Simulation summary

NbSi2 in P3212, neutral Si vacancy, 27-atom cell | PBE | density of states within about 0.4 eV of the Fermi level 0.359 states/eV per atom
MoTiSi₂ in Pmm2, Zn_Si (next to 2 Mo, 6 Si and 4 Ti), 1 in 16 | PBEsol | density of states within about 0.4 eV of the Fermi level 0.487 states/eV per atom
NbV₂BC₂ in P3m1 | PBE | density of states within about 0.4 eV of the Fermi level 0.513 states/eV per atom | energy of mixing from V2NbC3 and V2NbB3 in the P-3m1 structure 18.13 meV/atom
V₂HfH₄ in I4₁/a | r2SCAN | density of states within about 0.4 eV of the Fermi level 0.430 states/eV per atom
AlTi₂N MAX phase, neutral V_Ti, 32-atom cell | PBE | density of states within about 0.4 eV of the Fermi level 0.446 states/eV per atom
Ge₃Si₂C in Imm2 | PBE | density of states within about 0.4 eV of the Fermi level 0.125 states/eV per atom
A15 Nb3Sn in Pm-3n, In substituting for Sn, 1 in 8 | LDA (VWN) | density of states within about 0.4 eV of the Fermi level 1.217 states/eV per atom
PtCdInZn in P4mm | PBEsol | density of states within about 0.4 eV of the Fermi level 0.260 states/eV per atom | energy of mixing from PtCd2Zn and PtIn2Zn in the P4/mmm structure -54.83 meV/atom
silver gallium oxide (AgGaO₂) in P3m1, neutral V_Ag, 36-atom cell | LDA (remark: doubtful) | density of states within about 0.4 eV of the Fermi level 0.253 states/eV per atom
SrPtAs in P63/mmc, (11-20) surface, 8.6 Å film | revPBE | density of states within about 0.4 eV of the Fermi level 0.676 states/eV per atom
Sn₂S₂SeTe in P3m1, In_Sn (next to 3 S and 3 Se), 1 in 8 | r²SCAN+rVV10 | density of states within about 0.4 eV of the Fermi level 0.226 states/eV per atom
PtNiCoSi₆ in Imm2 | r2SCAN | density of states within about 0.4 eV of the Fermi level 0.151 states/eV per atom
alpha-ZrSi in Pnma | PBE | density of states within about 0.4 eV of the Fermi level 0.301 states/eV per atom
HfTaZr2Ti4Si8 in Cm | PBEsol | density of states within about 0.4 eV of the Fermi level 0.372 states/eV per atom | energy of mixing from HfZrTi2Si4 and TaZrTi2Si4 in the Pm structure -1.367 meV/atom
Pb₂Ge₅Si₅ in P3m1, Bi_Pb (site 2 of 2), 1 in 6 | PBEsol | density of states within about 0.4 eV of the Fermi level 0.174 states/eV per atom
Mo₃TiC₂N₂ in P3̄m1 | PBE | density of states within about 0.4 eV of the Fermi level 0.338 states/eV per atom
NbTa₂Ge₆ in C222 | WC | density of states within about 0.4 eV of the Fermi level 0.335 states/eV per atom
Ga₂GeSe in R3m, Cd_Ga (next to 3 Ge and 1 Se), 1 in 32 | PBE+D3(BJ) | density of states within about 0.4 eV of the Fermi level 0.174 states/eV per atom
α-WB in I41/amd, P substituting for B, 25% P | PBE | density of states within about 0.4 eV of the Fermi level 0.437 states/eV per atom
Mg6AuAg in P4/mmm, neutral Ag vacancy, 32-atom cell | LDA | density of states within about 0.4 eV of the Fermi level 0.342 states/eV per atom
ZnLi₃ in Fm3̄m | PW91 | density of states within about 0.4 eV of the Fermi level 0.429 states/eV per atom
MoSiC2 in P3m1, Fe substituting for Mo (site 1 of 2), 1 in 8 | PBEsol | density of states within about 0.4 eV of the Fermi level 0.394 states/eV per atom
Ta3CrTe4Se4, sheet | PW91 (remark: not the ground state) | density of states within about 0.4 eV of the Fermi level 0.467 states/eV per atom | spin polarisation near the Fermi level 18.33 % | largest spin moment on one atom 2.376 μB
antimony arsenide (SbAs) in R3m | r2SCAN | density of states within about 0.4 eV of the Fermi level 0.145 states/eV per atom